Simulation summary

Q: What does r2SCAN+rVV10 give for a free-standing HfO$_2$ slab (parent phase: tetragonal P42/nmc, orientation: (101), cation layers: 5) (indexed on a 3.6 × 3.6 × 5.2 Å cell, with 3 HCl taken up on each face per 45 Å² cell) (remark: not checked against measurements; it may have no barrier to the lower form; only metastable)?
A: The separation of cation layers 1 and 2 (layer 1 outermost, mean of the two faces) is 3.009 Å and the separation of cation layers 2 and 3 (layer 1 outermost, mean of the two faces) is 2.960 Å.

Q: What does HSE06-D3(BJ)//r2SCAN+rVV10 give for RuO4 adsorbed on a full inhibitor layer of butanoic acid (bound by nPrCOOH + NH2* → C4H7O2* + NH3; 4.3 per nm²) on amorphous Si$_3$N$_4$, surface groups: 4.3 NH$_2$/nm² + 4.3 NH/nm² (1.16 nm² cell) (remark: not checked against measurements; one patch of a glass that a learned potential made; the slab has a lower form)?
A: The adsorption energy for molecular (undissociated) adsorption, negative if favourable is -0.54 eV.

Task: estimate the HSE06 (partly with r2SCAN force constants) + T-matrix and Boltzmann transport result for Sn replacing C (Sn$_\text{C}$) in 4H-SiC (4H polytype, hexagonal (h) C site, charge +1, 1 unpaired electron, no free-carrier scattering, 1e20 defects/cm³, 300 K, relaxation-time approximation) (remark: the same calculation in r2SCAN missed its lab check on dopants that give free carriers; the defect's scattering is probably a little low; leaves out scattering by the defect's spin or reorientation; rough, as its electronic state depends on the k-points).
Answer: frequency up to which the spectral thermal conductivity integrates to 50% of κ$_{lat}$ 2.4 THz and phonon mean-free-path threshold below which 50% of heat conduction occurs 630 nm

Task: estimate the DFT-r2SCAN result for a Ga atom (bonded to 5 O; 2.51 Å from the defect) at interstitial H (charge -1; as a hydroxyl; nearest metals Zn at 2.3 Å, Ga at 2.5 Å, In at 2.7 Å, In at 2.7 Å and In at 2.7 Å) in amorphous oxide with a metal composition of In:Ga:Zn = 3:2:1 (remark: such values missed their lab check; a learned potential made the glass; it may ionize in a larger cell; metals trap two of the electrons, and in HSE06 such forms are almost never as stable as charge +1; includes a lasting rearrangement of the glass).
Answer: nuclear quadrupole coupling constant C_Q of ⁷¹Ga 11.8 MHz and EFG tensor asymmetry 0.86

Task: estimate the DFT (LDA) result for anatase-type TiO$_2$ ((100) film at -2% biaxial strain, space group Imma, the ideal anatase cell's axes) (remark: the same calculation in r2SCAN+rVV10 missed its lab check; r2SCAN+rVV10 missed a lab check of how strain shifts anatase's soft mode).
Answer: soft phonon frequency for polarization along a 192 1/cm, wavenumber of the soft transverse optical phonon polarised along b 277 1/cm, soft TO mode frequency for E ∥ c 370 1/cm, relative contribution of the soft mode to the lattice dielectric constant along a 0.85, soft-mode share of the b-axis lattice permittivity 0.61 and Δε$_{soft}$/ε$_{ion}$ along c 0.99

Task: estimate the r2SCAN-D4//PBE0-D3(BJ) result for the gas-phase reaction PbH4 → PbH2 + H2 (remark: not checked against measurements).
Answer: one-step enthalpy of the transition state relative to the reactants at 298 K 150.6 kJ mol⁻¹

Q: What does B2GP-PLYP-D3(BJ)//ωB97X-D3(BJ) give for gaseous SbCl3(PH3) (name: trichloro(phosphine)antimony) (remark: not checked against measurements; DFT may falsely share the charge between the ion's pieces)?
A: The adiabatic ionisation energy (cation relaxes to weakly associated fragments) is 8.93 eV.

Q: What does r2SCAN + Landauer transport give for the O-doped Σ9 (114)[1-10] symmetric tilt grain boundary in bcc Mo (interstitial, 2.37 solute atoms per nm²) (remark: this method missed its lab check on pure metals' clean boundaries)?
A: The increase in resistance-area product over the clean boundary is 0.108 fΩ m², the area-normalized resistance is 0.998 fΩ m², the mean reflection coefficient for electrons is 55.1 % and the area-normalized Landauer conductance is 0.5519 ×10¹⁵ S/m².